First-principles data

crystal & symmetry & system & theory & remark & migration barrier for O by vacancies in all three directions, by HSE06 [eV] \\
\hline
Lu$_{2}$UHfO$_{8}$ (lutetium uranium hafnium oxide) & I-4 & ion: O, by: vacancy, directions: 3 & HSE06 (on a learned potential's structures, which DFT didn't relax again where its forces were small, with any size correction from that potential's own relaxations, and in HSE06's lattice) & here with no correction for the supercell's size & 0.60 \\